DFT results

compound  symmetry  case  functional  energy in LDA above the lower structure in its try's report [meV per atom]
Mg2PbO4  P4_122  compare: structure  LDA against the same structure relaxed again  20